DFT results

CeNi (R$\bar{3}$m) by GGA-PBEsol → volume 17.1 Å³ per atom
MnPd$_4$Sc$_5$ (P4/mmm), FM by r²SCAN → density of states within about 0.4 eV of the Fermi level 0.760 states/eV per atom, spin polarisation near the Fermi level -18.27 %
BaGa$_5$Ir$_2$ (Immm), +4.5% shear deformation between [001] and [100] by PET-OMAD-S (machine-learned potential) → energy relative to the unstrained cell 3.101 meV/atom, shear stress 1.115 GPa
Sc6AsN5 (P31m) by LDA (remark: doubtful: it relaxed to a cell whose proportions differ from the given one's by over 8%) → electron effective mass 0.76 electron masses
C$_{20}$H$_{17}$N$_3$O$_3$ (P1), pressure: 2 GPa by rVV10 (remark: doubtful) → electron effective mass 4.41 electron masses
V3W2C2N3 (R3m) by SevenNet-l3i5 (machine-learned potential) (remark: without LO-TO splitting) → highest zone-center phonon 803 cm⁻¹
BiLaNa$_2$S$_4$ (P$\bar{1}$), -2% uniaxial strain parallel to [001] by r²SCAN → electron effective mass 0.92 electron masses
Br$_{12}$CrCs$_4$Ge (R$\bar{3}$m), uniaxial ε_[0001] = +3%, ε$_⊥$ = 0 by N12 → density of states within about 0.4 eV of the Fermi level 0.877 states/eV per atom, spin polarisation near the Fermi level 26.11 %, largest spin moment on one atom 2.261 μB